{"formula": "4H-SiC", "sg": "P63mc", "case": "vanadium (V, which isn't a vacancy) on Si's site next to interstitial F, 4H polytype, charge +2, on the Si site with 4 C at 1.88 to 1.89 Å, atom: V with 1 F at 1.88 Å, 4 C at 1.92 to 2.05 Å and 3 Si at 2.51 to 2.52 Å, part of the defect", "xc": "r2SCAN ΔSCF", "remark": "such values missed their lab check, which had only other elements", "V 2p core-level binding-energy shift relative to vanadium (V) on the Si site at charge +1 [eV]": 0.40, "initial-state part of the V 2p shift relative to vanadium (V, which isn't a vacancy) on Si's site at charge +1 [eV]": 0.48, "final-state relaxation contribution to the V 2p CLS, referenced to V (vanadium, not a vacancy) on a Si site in charge state +1 [eV]": -0.08}